Calculated properties

At the r2SCAN level, tetragonal Bi₂MoTi₄ (I4/mcm) shows a number of 6p electrons per bismuth atom in filled states of 3.8 and a Bi 6p-band center vs. E_F (occupied states) of -2.85 eV.
According to r2SCAN, hexagonal Pd₆TaHf (P6₃/mmc) has a number of 5d electrons per hafnium atom in filled states of 2.8, a Hf 5d-band center vs. E_F (occupied states) of -3.88 eV, a number of 5d electrons per tantalum atom in filled states of 3.7, a Ta 5d-band center vs. E_F (occupied states) of -3.45 eV, a number of 4d electrons per palladium atom in filled states of 9.2 and a Pd 4d-band center vs. E_F (occupied states) of -3.87 eV.
According to r2SCAN, orthorhombic GaTh (Pnma) has a number of 4p electrons per gallium atom in filled states of 2.1 and a Ga 4p-band center vs. E_F (occupied states) of -1.98 eV.
At the r²SCAN+rVV10 level, La3BiNTe (P21/m) shows a number of 5p electrons per tellurium atom in filled states of 4.4 and a Te 5p-band center vs. E_F (occupied states) of -3.83 eV.